r2SCAN gives the neutral Ge_i defect in monoclinic La3Pt4Ge2 in C2/m (27-atom supercell, elemental reference states) (remark: doubtful: it includes the strain energy of another functional's geometry) a formation energy E_f of 0.4 eV.